DD-r2SCAN run on ordered Hf₀.₅Zr₀.₅O₂ [Pc], W(Hf)–Hᵢ complex, total magnetization (μB): 0 for q = +3, 1 for q = +2 (remark: the pair isn't bound at some charges; such values missed their lab check) finished: emission width at 0 K (electron capture at charge +3) = 0.52 eV
DD-r2SCAN run on HfO₂ [Pca2₁], W(Hf) center, total magnetization (μB): 0 for q = -4, 1 for q = -5 (remark: one charge is never the lowest (negative U); an unsure charge correction; such values missed their lab check) finished: emission width at 0 K (hole capture at charge -5) = 0.50 eV
HSE06 run on 4H-SiC [P63mc], Al on Si's site next to a vacancy of Si, on the hexagonal site of Si and the quasi-cubic site of Si, net spin 2 μB at charge -1 and 3 μB at charge -2 (remark: the same atoms are lower as another defect; the spin is unsure; may be a broken-symmetry spin state; the pair isn't bound at some charges; such values missed their lab check) finished: emission width at 0 K (electron capture at charge -1) = 0.32 eV, emission width at 0 K (hole capture at charge -2) = 0.32 eV
DD-r2SCAN run on GaN, S(N)–V(Ga) complex, total magnetization (μB): 1 for q = -1, 0 for q = -2 (remark: such values missed their lab check) finished: emission width at 0 K (electron capture at charge -1) = 0.43 eV, emission width at 0 K (hole capture at charge -2) = 0.40 eV
DD-r2SCAN run on AlN, C(N)–V(Al) complex, overall spin moment 0 μB when the defect charge is -2, 1 μB when it is -3, metastable arrangement when it is -2 (remark: a lower electronic state was found; the pair isn't bound at some charges; such values missed their lab check) finished: emission width at 0 K (electron capture at charge -2) = 0.51 eV, emission width at 0 K (hole capture at charge -3) = 0.49 eV
DD-r2SCAN run on tetragonal TiSrO₃ [I4/mcm], Co(Ti) center, total magnetization (μB): 2 for q = +1, 1 for q = 0 (remark: the same atoms are lower as another defect; the spin is unsure; depends on the cell's size; may include a distortion of the host itself; such values missed their lab check) finished: emission width at 0 K (electron capture at charge +1) = 0.53 eV
HSE06 run on bixbyite In₂O₃, Nᵢ center, total magnetization (μB): 2 for q = +1, 1 for q = 0 (remark: the host also self-traps holes; such values missed their lab check) finished: emission width at 0 K (hole capture at charge 0) = 0.49 eV
HISS run on ZnGaInO₄ [P2/m], Hf(In)–Oᵢ complex, cation-ordered structure, In site coordinated by 6 O, average distance 2.19 Å, total magnetic moment 1 μB for q = 0 and 0 μB for q = -1 (remark: one charge is never the lowest (negative U); such values missed their lab check) finished: emission width at 0 K (hole capture at charge -1) = 0.50 eV
DD-r2SCAN run on α-Al₂O₃ [R-3c], Ge(Al)–V(O) complex, overall spin moment 0 μB when the defect charge is +3, 1 μB when it is +2, metastable arrangement when it is +3 (remark: one charge is never the lowest (negative U); the pair isn't bound at some charges; such values missed their lab check) finished: emission width at 0 K (electron capture at charge +3) = 0.73 eV, emission width at 0 K (hole capture at charge +2) = 0.71 eV
HSE06 run on A-type La₂O₃, Co(La) center, total magnetization (μB): 4 for q = 0, 3 for q = -1 (remark: the host also self-traps holes; such values missed their lab check) finished: emission width at 0 K (hole capture at charge -1) = 0.53 eV
r2SCAN run on diamond (C), S(C) center, total magnetization (μB): 0 for q = 0, 1 for q = -1 (remark: a lower electronic state was found; one charge would lose its carrier to a band; such values missed their lab check) finished: emission width at 0 K (hole capture at charge -1) = 0.28 eV
HSE06 run on anatase TiO₂ [I4₁/amd], Ni(Ti) center, total magnetization (μB): 0 for q = 0, 1 for q = -1 (remark: the same atoms are lower as another defect; such values missed their lab check) finished: emission width at 0 K (electron capture at charge 0) = 0.61 eV
DD-r2SCAN run on CuAu-I ordered InGaAs2 [P-4m2], Re on Ga's site, net spin 1 μB at charge +1 and 0 μB at charge 0 (remark: such values missed their lab check) finished: emission width at 0 K (electron capture at charge +1) = 0.09 eV, emission width at 0 K (hole capture at charge 0) = 0.09 eV
r2SCAN run on diamond cubic Si [Fd-3m], Ge on Si's site next to interstitial C, net spin 0 μB at charge 0 and 1 μB at charge -1 (remark: such values missed their lab check) finished: emission width at 0 K (hole capture at charge -1) = 0.14 eV
HSE06 run on β-Ga₂O₃ [C2/m], S(O)–V(Ga) complex, Ga site with 4 O neighbours at a mean 1.84 Å and O site with 3 Ga neighbours at a mean 1.87 Å, magnetic moment 1 μ_B at q = +2 and 0 μ_B at q = +1, metastable configuration at q = +1 (remark: it has rearranged away from the named sites; one charge is never the lowest (negative U); the same atoms are lower as another defect; the host also self-traps holes; such values missed their lab check) finished: emission width at 0 K (hole capture at charge +1) = 0.53 eV
r2SCAN run on cubic BAs, Mn(B) center, total magnetization (μB): 3 for q = +1, 4 for q = 0 (remark: may be a broken-symmetry spin state; such values missed their lab check) finished: emission width at 0 K (electron capture at charge +1) = 0.09 eV
DD-r2SCAN run on rhombohedral AlLaO₃ [R-3c], Fe(Al) center, total magnetization (μB): 5 for q = 0, 4 for q = -1 (remark: such values missed their lab check) finished: emission width at 0 K (electron capture at charge 0) = 0.54 eV, emission width at 0 K (hole capture at charge -1) = 0.55 eV
HISS run on h-BN [P63/mmc], B on N's site, net spin 0 μB at charge 0 and 1 μB at charge -1 (remark: such values missed their lab check) finished: emission width at 0 K (electron capture at charge 0) = 0.42 eV, emission width at 0 K (hole capture at charge -1) = 0.44 eV
DD-r2SCAN run on zircon-type ZrSiO₄, N(O) center, total magnetization (μB): 1 for q = 0, 0 for q = -1 (remark: such values missed their lab check) finished: emission width at 0 K (electron capture at charge 0) = 0.62 eV, emission width at 0 K (hole capture at charge -1) = 0.64 eV
HSE06 run on Cu2O [Pn-3m], Mg on Cu's site, net spin 0 μB at charge +1 and 1 μB at charge 0 (remark: it has rearranged away from the named sites; such values missed their lab check) finished: emission width at 0 K (electron capture at charge +1) = 0.13 eV, emission width at 0 K (hole capture at charge 0) = 0.16 eV
HSE06 run on hafnon (HfSiO₄), Fe(Hf) center, total magnetization (μB): 5 for q = -1, 4 for q = -2 (remark: such values missed their lab check) finished: emission width at 0 K (electron capture at charge -1) = 0.56 eV, emission width at 0 K (hole capture at charge -2) = 0.56 eV
DD-r2SCAN run on baddeleyite (ZrO₂), C(O) center, O site with 3 Zr ligands, mean bond length 2.09 Å, net spin moment 2 μB when the charge is +2 and 1 μB when it is +1, metastable geometry at charge +1 (remark: one charge is never the lowest (negative U); the spin is unsure; the host also self-traps holes; such values missed their lab check) finished: emission width at 0 K (hole capture at charge +1) = 0.56 eV